First-principles data

| Compound | Symmetry | System | Theory | Starting DFT (r2SCAN) gap for G0W0 [eV] |
|---|---|---|---|---|
| AcS$_{2}$ | Pnma, #62 | - | derived from DFT (r2SCAN) | 1.30 |
| Li6ZnV3O3H6F23 | R3 | start: r²SCAN | derived from DFT (r2SCAN) | 3.92 |
| RbFeSiO$_{4}$ | P31c, #159 | start: r²SCAN | DFT (r2SCAN) | 2.76 |
| Sc3In3N2O2F20 | P-1 | start: r²SCAN | derived from DFT (r2SCAN) | 2.98 |
| LiBi2OsO6 | R3 | start: r²SCAN | DFT (r2SCAN) | 1.09 |
| ordered K$_{0.75}$Na$_{0.25}$AgNO$_{3}$F | Pm, #6 | - | derived from DFT (r2SCAN) | 2.04 |
| ZnGe$_{2}$(NH$_{3}$)$_{2}$(CH$_{3}$)$_{2}$SeS$_{3}$ | P1, #1 | - | derived from DFT (r2SCAN) | 3.01 |
| Na$_{8}$CdIn$_{6}$TiS$_{16}$ | P2/m, #10 | start: r²SCAN | derived from DFT (r2SCAN) | 0.93 |
| GaAl3O6 | P-1 | - | derived from DFT (r2SCAN) | 4.67 |
| ScAl(OH)$_{2}$F$_{4}$ | Imma, #74 | - | derived from DFT (r2SCAN) | 5.77 |
| ReSi$_{18}$(NH)$_{9}$(NH$_{2}$)N$_{20}$ | P1, #1 | - | derived from DFT (r2SCAN) | 1.89 |
| trirutile NiSb$_{2}$O$_{6}$ | - | start: r²SCAN | DFT (r2SCAN) | 1.14 |
| TiGeNOF9 | P212121 | start: r²SCAN | derived from DFT (r2SCAN) | 3.56 |
| AlWO$_{4}$ | C2/m, #12 | - | derived from DFT (r2SCAN) | 1.39 |
| Ti$_{2}$P$_{3}$NO$_{13}$ | Cc, #9 | start: r²SCAN | derived from DFT (r2SCAN) | 1.81 |
| Cs3Na2Al3TiF18 | Cm | start: r²SCAN | derived from DFT (r2SCAN) | 5.06 |
| Na$_{10}$CaIn$_{8}$TiS$_{20}$ | P2, #3 | - | derived from DFT (r2SCAN) | 1.66 |
| Rb$_{2}$W$_{2}$O$_{3}$(O$_{2}$)$_{4}$·3H$_{2}$O | P-1, #2 | - | derived from DFT (r2SCAN) | 3.54 |
| LiLu(NO$_{3}$)$_{3}$Cl | P1, #1 | - | derived from DFT (r2SCAN) | 4.39 |
| Cs$_{12}$GaGe$_{4}$NbS$_{18}$ | Cm, #8 | start: r²SCAN | derived from DFT (r2SCAN) | 0.94 |
| Rb12GaGe4VS18 | Cm | start: r²SCAN | derived from DFT (r2SCAN) | 1.68 |
| ordered Cs$_{0.5}$Rb$_{0.5}$Sc$_{3}$In$_{3}$NO$_{2}$F$_{20}$ | Pm, #6 | - | derived from DFT (r2SCAN) | 3.33 |
| Rb$_{2}$AgO(NO$_{3}$) | P2$_{1}$, #4 | - | derived from DFT (r2SCAN) | 1.03 |
| Y$_{2}$CuMnO$_{5}$ | Pmn2$_{1}$, #31 | start: r²SCAN | DFT (r2SCAN) | 0.92 |